Computed values

r2SCAN+rVV10 run on β-Si3N4(10-10) with 4.5 NH2 and 4.5 NH per nm², etch step (*N)2SiF2 + HF(g) + NH3(g) → (*N)SiF3 + *NH + NH3(g) (HF breaking the Si-N back bond, with NH3 as the proton's relay; once the site has reacted with 1 HF), 1.32 nm² cell (remark: not checked against measurements) finished: pre-reaction coadsorption energy of both molecules, negative when bound = -1.47 eV, reaction energy at infinite separation of both reactants and products = -1.14 eV, E(adsorbed products) − E(separated reactants) = -1.53 eV, desorption energy of the product molecule = 0.39 eV
ωB97M-V//r2SCAN+rVV10 run on AlMe3 adsorbed on GaN(0001), with three Cl for every four top Ga atoms, coverage 0.95 per nm², reacted: split into AlC2H6Cl (with Cl from the surface, unbound) and CH3 (on Ga), 1 Al-C bond opened (remark: not checked against measurements; the slab has an unscreened polarization field; counts from the monomer, though the vapour can be largely dimers; other products may be lower) finished: reactive adsorption energy E_ads vs. gas-phase adsorbate (more negative = stronger binding) = -1.18 eV
transition-state theory on r2SCAN+rVV10 run on Si(100) 2×1 with both atoms of every dimer bearing one H, etch step (*O)2(*SiH)SiF + HF(g) + H2O(g) → (*O)2SiF2 + *SiH2 + H2O(g) (HF breaking the Si-Si dimer bond, with H2O as the proton's relay; O inserted in two of its back bonds), 1.18 nm² slab cell (remark: this method missed its lab check on barriers) finished: log10 of the rate constant (s⁻¹) from the adsorbed state at 25 °C = -8.8, log10 of the rate constant (s⁻¹) from the adsorbed state at 250 °C = -0.5, log10 of the rate constant (s⁻¹) from the adsorbed state at 600 °C = 3.8
DFT-HSE06 run on an adatom of In on free-standing monolayer 2H-MoTe2 (remark: not checked against measurements) finished: binding energy of the free neutral atom to the sheet (positive if bound) = 1.10 eV
DFT-HSE06 run on V_Mo–H_ad complex (V = vanadium) in free-standing ML 2H-MoS2 (remark: such values missed their lab check) finished: transition level ε(+1/0) measured from the VBM = -0.15 eV, transition level ε(+1/0) measured down from the CBM = 2.37 eV, vacuum-referenced (+1/0) charge transition level = -6.53 eV, transition level ε(0/−1) measured from the VBM = 2.12 eV, transition level ε(0/−1) measured down from the CBM = 0.10 eV, vacuum-referenced (0/-1) charge transition level = -4.26 eV
HSE06 + Boltzmann transport with a constant mean free path run on La3Pd4Si4 in Immm, r²SCAN geometry, a < b < c setting (remark: the same calculation in r2SCAN missed its lab check; so anisotropic that a polycrystal's value can lie far from the mean) finished: 1/(e·abs(mean RH)) at 295 K = 4.78 ×10²² cm⁻³, Hall mobility per nm of mean free path at 295 K = 0.769 cm2/V·s
r2SCAN+rVV10 run on amorphous TiO2 with 4.1 OH per nm², reaction O-H* + Hf(NMe2)4 → O-Hf(NMe2)3* + HNMe2 (Hf(NMe2)4 = tetrakis(dimethylamido)hafnium), 1.46 nm² cell (remark: one patch of a glass that a learned potential made) finished: newly formed Hf-O bond length in the product = 2.00 Å
harmonic transition-state theory on rev-vdW-DF2 run on dissociation of adsorbed CH3CH2I into adsorbed CH3CHI and H on Ru(0001) (remark: this method missed its lab check on barriers; only an estimate, as no saddle converged; further bonds break past the saddle) finished: log₁₀ of the forward rate constant kf (s⁻¹) at 200 °C = 0.0, log₁₀ of the forward rate constant kf (s⁻¹) at 300 °C = 2.2, log₁₀ of the forward rate constant kf (s⁻¹) at 400 °C = 3.8, log10 of the probability of reaction per surface impingement from the gas at 300 °C = -1.8
HSE06+rVV10 on r2SCAN+rVV10 geometries run on Re adatom on free-standing graphene with a divacancy having 4 edge C atoms substituted by N (remark: not checked against measurements; leaving the opening costs more; this method shows no barrier at that structure) finished: ΔE‡ for passage through the sheet, relative to the landing site = -0.01 eV
DFT-HSE06 run on O vacancy near the o-Hf0.5Zr0.5O2(100)/a-SiO2 interface, 5.9 Å into the orthorhombic Hf0.5Zr0.5O2 layer from interface 1, coordinated by 1 Hf plus 2 Zr (remark: one site in one model) finished: total spin moment in charge state 0 = 0.00 μ_B, minimum Hf-Zr distance across the vacancy (q = 0) = 3.43 Å
PBEsol on rescaled r2SCAN geometries run on NiSi in Pnma, freestanding (010) thin film (t = 1.17 nm), 7 atomic planes, ordered array of 3.5 O adatoms per nm² on the upper surface, at 300 K, current flow in the [001] direction (remark: not checked against measurements) finished: ballistic conductance per unit width G/W = 5.27 G₀/nm, ballistic electrical conductance divided by cross-section area = 0.350 ×10¹⁵ S/m², ballistic conductance per area normalized to the bulk value = 0.685, electrical conductivity normalized to the bulk value for the same constant relaxation time = 0.336, ballistic conductance normalised by that of the bare film for the same transport direction = 0.766
r2SCAN+rVV10//rev-vdW-DF2 run on dissociation of adsorbed CH3CH2CH2CH into adsorbed CH3CH2CH2C and H on Mo(110) (remark: not checked against measurements) finished: ΔE_rxn (species adsorbed separately) = -0.76 eV
rev-vdW-DF2 run on clean Co(0001), ordered monolayer of the phosphonic acid C6H7O3P (R-PO(OH)2 → RPO3* + H2, R = phenyl), 3.81 molecules per square nanometre, with 2 in the computational cell (remark: this kind of calculation missed its lab check; such changes were mostly too negative) finished: work function difference (coated minus uncoated) = -1.35 eV
RPBE run on the (22-41)[1-100] symmetric tilt grain boundary in hcp Os (remark: the same calculation in r2SCAN missed its lab check) finished: grain boundary energy per unit area = 2.196 J/m2
rev-vdW-DF2 run on *SiHOH → *SiOH + *H on Mo3Si(110) (Si-terminated) (remark: this method missed its lab check; the top lies below the separated reactants or products) finished: Ea from the adsorbed reactant = 0.20 eV
scalar-relativistic r2SCAN run on isolated neutral Kr–Kr atom pair, lowest electronic state found, unrestricted calculation finished: number of excess majority-spin electrons at a distance of 1.4 Å = 0.00, number of excess majority-spin electrons at a distance of 1.5 Å = 2, number of excess majority-spin electrons at a distance of 1.6 Å = 0.00, number of excess majority-spin electrons at a distance of 1.8 Å = 0.00, number of excess majority-spin electrons at a distance of 2 Å = 0.00, number of excess majority-spin electrons at a distance of 2.2 Å = 0.00